Compound, Symmetry, Functional, Reflectance dip wavelength [nm], Reflectance at the dip [%]
Ti3Mo, Fm-3m, r2SCAN meta-GGA, 410, 47
LiPt2CdH, P4/mmm, r2SCAN meta-GGA, 700, 45
KCo2As2, I4/mmm, r2SCAN meta-GGA, 520, 32
Ca3Bi2Sb, P63/mcm, r2SCAN+rVV10, 550, 34
SrIrPdSi2, I-4m2, r2SCAN meta-GGA, 450, 35
MnNi2Au, P4/mmm, r2SCAN meta-GGA, 460, 57
Ca3Ge3Si, C2/m, r2SCAN meta-GGA, 610, 43
AgRhSnS3, Cmcm, r2SCAN meta-GGA, 450, 35
beta-dysprosium, -, r2SCAN meta-GGA, 690, 44
TiCuB, Cmcm, r2SCAN meta-GGA, 460, 48
SrCoNi2, R-3m, r2SCAN meta-GGA, 510, 49
Sc5NS4, I4/m, r2SCAN meta-GGA, 420, 9
YMg3Ni2, C2/m, r2SCAN meta-GGA, 480, 54
LaYB12, P4/mmm, r2SCAN meta-GGA, 650, 5
Pr2Pd2In, P4/mbm, r2SCAN meta-GGA, 410, 45
RhZnAl2, I-4m2, r2SCAN meta-GGA, 390, 41
Fe6CoGe, R-3m, r2SCAN meta-GGA, 400, 46
TiTa2Rh9, P4/mmm, r2SCAN meta-GGA, 730, 56
Y3Au2Al4, C2/m, r2SCAN meta-GGA, 410, 44
Nb2Ru5AlSi2, P4/mbm, r2SCAN meta-GGA, 550, 49
Sc3Ru2Si3, Cmcm, r2SCAN meta-GGA, 580, 43
Y3Pt2CuIn3, P-62m, r2SCAN meta-GGA, 430, 46
Nb4AlC2S, P-6m2, r2SCAN meta-GGA, 540, 43
HfTi2Rh3, P4/mmm, r2SCAN meta-GGA, 460, 45